Simulation summary

| crystal | space group | system | theory | remark | result |
|---|---|---|---|---|---|
| AlAg8 (100) | I4/mmm, #139 | 17.1 Å film | r2SCAN | doubtful | near-Fermi-level density of states (DOS, window half-width ≈ 0.2 eV) 0.252 states/eV per atom |
| W5VN6 | P-6m2, #187 | neutral missing N atom (Va_N) (site 1 of 3), 48-atom cell, from the pure elements | PBEsol | doubtful | energy of formation 0.05 eV |
| 4Hb-tantalum diselenide | P6_3/mmc, #194 | Na-on-Ta substitution (Na_Ta) (site 2 of 2), 25% Na | HSE06+D3(BJ) | - | near-Fermi-level density of states (DOS, window half-width ≈ 0.4 eV) 0.452 states/eV per atom |
| PdTiSi (10-10) | P-62m, #189 | 14.7 Å film | MS-B86bl | - | near-Fermi-level density of states (DOS, window half-width ≈ 0.2 eV) 0.740 states/eV per atom |
| CsNiCl3-type cesium cadmium bromide | - | Hg-on-Cd substitution (Hg_Cd), 1 in 12 | HSE06 | - | lattice parameter a 7.845 Å; c 6.861 Å; average distance from the dopant site to its 6 nearest neighbors 2.825 Å; relative change in mean atomic volume 0.163 % |
| Al4InAs3Sb2 (010) | Imm2, #44 | 8.4 Å film | SCAN | - | calculated Eg^dir 1.389 eV |
| V8Ru | I4/mmm | Cr substituting for V (next to 2 Ru and 6 V), 1 in 24 | HSE06 | doubtful: the cells may differ in a second way, such as a distortion that only some of them made, so their differences needn't come from the stated change | substitutional energy 1.02 eV |
| Hf4SSeTe6 | Pm | - | LDA | doubtful: it includes the strain energy of another functional's geometry | formation energy from the elements -0.81 eV atom⁻¹ |
| Ga4IrCa | Pmma, #51 | - | r2SCAN | - | near-Fermi-level density of states (DOS, window half-width ≈ 0.4 eV) 0.243 states/eV per atom |
| AlMoSr2O6 | Fm-3m, #225 | neutral missing O atom (v_O), 40-atom cell, from the pure elements | LDA | doubtful: it includes the strain energy of another functional's geometry | energy of formation 6.54 eV |
| HgMgI2 (11-20) | R-3m, #166 | 10.2 Å film | r2SCAN | - | calculated Eg^dir 2.709 eV |
| AgIn7 | P-6m2, #187 | - | HSE03 | - | near-Fermi-level density of states (DOS, window half-width ≈ 0.4 eV) 0.390 states/eV per atom |
| VHf2C3 | P-3m1, #164 | - | v2-sregTM | - | calculated bandgap 0.00 eV |
| LaZnAl | C2/m | neutral Al vacancy, 24-atom cell, from the pure elements | PET-OMAD-S (machine-learned potential) | - | energy of formation 1.38 eV |
| FrYO2 | P63/mmc | (11-20) surface, 7.1 Å film | HSE06 | - | calculated bandgap 2.75 eV |
| In3AgAu2YCa2 | Amm2, #38 | - | PBEsol | - | formation energy from the elements -0.64 eV atom⁻¹ |
| Hf4SSe3Te4 | Pm, #6 | Sc-on-Hf substitution (Sc_Hf) (site 3 of 4), 1 in 8 | MACE-MPA-0+D3(BJ) (machine-learned potential) | - | substitutional energy -0.33 eV |
| VMoTe4 | P-3m1, #164 | Sb-on-vanadium substitution (Sb_V), 1 in 6 | optPBE-vdW | doubtful: the moment doesn't fit the electron count, so bands are partly filled on this k-mesh | calculated ε(lowest unoccupied) − ε(highest occupied) 0.000 eV |
| Sc6As2S (110) | C2/m, #12 | 10.6 Å film | PBEsol | - | surface energy per unit area 1.55 J/m2 |
| Cu3Ni2Ru2 | R3m, #160 | - | PET-OMat-S (machine-learned potential) | without LO-TO splitting | highest optical phonon frequency at Γ 264 cm-1 |
| ZnRh4Zr2Sc | R-3m, #166 | - | PBEsol | - | lowest zone-centre optic mode frequency (negative when imaginary) 87.87 cm-1 |
| tristrontium silicate | P4/ncc, #130 | Re-on-Sr substitution (Re_Sr) (6-fold site), 1 in 12 | r2SCAN | doubtful: two programs disagree under PBEsol | maximum local spin moment 2.512 μ_B |
| copper thiophosphate | Pmn2_1, #31 | Fe-on-P substitution (Fe_P), 1 in 4 | rMS-RPBEl | doubtful: it includes the strain energy of another functional's geometry | substitutional energy 0.19 eV |
| Pd2YSi (10-10) | P6_3/mmc, #194 | 7.3 Å film | r²SCAN+rVV10 | - | vacuum work function 3.67 eV |
| LaScP | I4/mmm | (100) surface, 6.3 Å film | r2SCAN | - | surface energy per unit area 1.05 J/m2 |
| SnPt2MgSr | I-4m2, #119 | neutral missing Pt atom (v_Pt), 25-atom cell | r2SCAN | - | avg. 1NN radial relaxation around the defect (+ outward, − inward) 0.024 Å; maximum host-atom displacement Δr_max 0.158 Å |
| double perovskite PtCoLa2O6 | - | - | PBEsol | - | lowest zone-centre optic mode frequency (negative when imaginary) 78.03 cm-1 |
| Sc2TiMnSi2 | P-4m2 | (001) surface, 7.0 Å film | r2SCAN | doubtful | near-Fermi-level density of states (DOS, window half-width ≈ 0.2 eV) 0.563 states/eV per atom; spin polarisation of the electronic states near the Fermi level -2.10 %; maximum local spin moment 3.029 μ_B |
| delta-Al3FeSi2 | Pbcn, #60 | - | HSE06 | - | near-Fermi-level density of states (DOS, window half-width ≈ 0.4 eV) 0.209 states/eV per atom |
| Al4GaIn3Sb8 | Pm, #6 | - | r2SCAN | - | lattice parameter a 7.736 Å; cell length b 4.463 Å; c 14.79 Å |
| ditungsten carbide | - | (11-20)-oriented film, about 10 Å thick | HSE06 | - | calculated bandgap 0.00 eV |
| FeSnMgF6 (100) | C2, #5 | 7.9 Å film | r²SCAN+rVV10 | - | maximum local spin moment 3.516 μ_B |